1. bilayer of α-In2Se3-type Ga2S3 (fourfold side up) on α-In2Se3-type Ga2S3 (fourfold side down) in AbBcA BcAaB stacking, stacking notation starts at the bottom, capitals mark anions: optB86b-vdW (remark: not checked against measurements) frequency of the shearing vibration between rigid layers 17.4 cm⁻¹, wavenumber of the rigid-layer breathing mode 28.1 cm⁻¹
2. InP, Zr_In, chemical potentials referenced to the elemental phases: r2SCAN+rVV10 with HSE06 band edges (remark: not checked against measurements) formation energy with the Fermi level at midgap -0.67 eV, defect charge state q (EF at midgap) 1 e
3. amorphous ternary oxide containing indium and zinc in a mole ratio of 1 to 1, hydroxyl's H at interstitial H (charge -1; with two electrons trapped on metals): LAK on r2SCAN geometries (remark: such values missed their lab check, which had only other elements; a learned potential made the glass; most sites may ionize in a larger cell; some sites aren't minima in HSE06; most sites include a lasting rearrangement of the glass; most sites are probably less stable than at charge +1) ²H nuclear quadrupole coupling constant C_Q (mean absolute value, 16 sites) 0.225 MHz, min abs(C_Q) for ²H over 16 sites 0.127 MHz, largest absolute ²H quadrupole coupling constant C_Q among 16 sites 0.291 MHz, 1σ width of the distribution of ²H quadrupolar coupling (C_Q) magnitudes over 16 sites 0.060 MHz, mean abs(C_Q) for ²H over the 6 sites whose O is coordinated to 2 In + 1 Zn 0.216 MHz, size of the quadrupole coupling C_Q of ²H (mean over the 5 sites where its O is bonded to 3 In) 0.253 MHz
4. R-stacked bilayer WS2 halfway between the AbA BcB and AbA CaC stackings, 0.5 GPa out-of-plane compression, bottom-to-top site notation, anions capitalized: HSE06-D3(BJ) on r2SCAN+rVV10 geometries (remark: not checked against measurements; sensitive to the layer spacing, which this method didn't relax) enthalpy relative to AbA BcB stacking 28.67 meV per unit cell
5. unsupported 6-cation-layer HfO2 (110) slab cleaved from the tetragonal P42/nmc phase, indices referred to a 3.6 × 3.6 × 5.2 Å cell, 1 O adsorbed as peroxide per 26 Å² surface cell on each side: r2SCAN on r2SCAN+rVV10 geometries (remark: not checked against measurements) relative energy of the parent bulk polymorph, referenced to bulk monoclinic P21/c 147.5 meV per cation
6. first intermediate in the aqueous cleavage of the Si-O bond of Si(OH)3-OSi(OH)3 (a cluster model of SiO2) by acetic acid, 3 further explicit waters, etchant at 1 mol/L, associative path; at this point: adduct: B3LYP-D4/C-PCM d(Si–O) for the bond to the leaving group 1.661 Å
7. pristine Co(0001), ordered monolayer of the sulfonic acid C8H18O3S (R-SO3H → RSO3* + ½ H2, R = octyl), molecular coverage 3.17 nm⁻², 1 per periodic cell: rev-vdW-DF2 (remark: this kind of calculation missed its lab check) SAM thickness (uncoated surface's top atom to molecules' top atom, H atoms excluded) 8.9 Å
8. gas-phase reaction ZnCl2(NH3) → ZnCl2 + NH3: ωB97M-V//PBE0-D3(BJ) (remark: not checked against measurements) bond dissociation energy at 298 K (as an enthalpy) 82.5 kJ mol⁻¹, ΔG (298 K, 1 bar) 53 kJ mol⁻¹, ΔG (500 K, 1 bar) 32 kJ mol⁻¹, ΔG (700 K, 1 bar) 11 kJ mol⁻¹
9. (OH + H)/Si(100)-(2×1) (one pair per dimer, all OH on one side of the row), intact adsorbed BH3, coverage 0.85 × 10¹⁴ cm⁻²: r2SCAN on r2SCAN+rVV10 geometries adsorbate-induced VL shift vs. the surface before adsorption 0.55 eV
10. the reaction SiBr3N(CH3)2* → SiBr2N(CH3)2* + Br* on Si-terminated TiSi(210) (axes b < c < a): optB88-vdW//rev-vdW-DF2 (remark: the same calculation in rev-vdW-DF2 missed its lab check; the saddle is mainly another motion than the bond's breaking) intrinsic activation energy of the surface step, from the adsorbed reactant 0.30 eV, transition-state level on the energy profile, with the gas-phase reactant as zero -0.85 eV
11. C54 TiSi2(001) with one adsorbed N atom per cell, 157 Å² surface cell, with a the shortest axis and c the longest: r2SCAN meta-GGA (remark: the bare face reconstructs in this cell) mean length of the Si–N bonds joining the added atoms to the substrate 1.75 Å, mean length of the Ti–N bonds joining the added atoms to the substrate 2.39 Å
12. InGaZnO4 in the amorphous phase, 24 Ga atoms, non-defective cell, melt-quench realization 1: r2SCAN with semicore states (remark: such values missed their lab check; a learned potential made the glass) mean absolute ⁷¹Ga quadrupolar coupling constant C_Q over all sites 17.1 MHz, site-averaged magnitude of the ⁷¹Ga NMR quadrupolar coupling C_Q (19 sites with 4 O in the first coordination shell) 16.3 MHz, site-averaged magnitude of the ⁷¹Ga NMR quadrupolar coupling C_Q (5 sites with 5 O in the first coordination shell) 20.5 MHz
13. Mo (space group Im-3m), free-standing 1.78 nm thick (110) film, 8 atomic layers, with 7.1 H atoms/nm² adsorbed in an ordered layer on the top face: r2SCAN meta-GGA DOS(EF) normalised by the number of atoms in the conductor 0.731 states/(eV atom)
14. gas-phase reaction HfCpCl3 + SiH3NHSiH3 → Hf(N(SiH3)2)Cl3 + CpH, second reactant: a molecular model of an imide bridge; surface modeled: silicon nitride: r2SCAN-D4//ωB97X-D3(BJ) (remark: not checked against measurements) ΔH of reaction at 298 K 68.8 kJ mol⁻¹
15. Se_Pd in a penta-PdSe2 single layer without substrate: r2SCAN+rVV10 + spin-orbit coupling (remark: such values missed their lab check) donor level (+1/0) above Ev -0.29 eV, donor level (+1/0) below Ec 1.89 eV, (+1/0) charge transition level relative to the vacuum level -5.89 eV, acceptor level (0/-1) above Ev 1.96 eV, acceptor level (0/-1) below Ec -0.36 eV, (0/-1) charge transition level relative to the vacuum level -3.64 eV
16. dissociation of adsorbed CH2NH into adsorbed CHNH and H on Ru(10-15): rev-vdW-DF2 length of the breaking C-H bond in the transition state 1.41 Å, transition-state imaginary-mode wavenumber with immobile slab atoms, sign dropped 652 cm⁻¹, net adsorbate charge at the transition state from Bader analysis -0.60 e, ZPVE correction to the forward barrier height -0.16 eV